DFT results

HSE06 gives a (101) slab of Pd2Al (I4/mmm, tetragonal) (14.1 Å thick layer) a work function of 4.3 eV.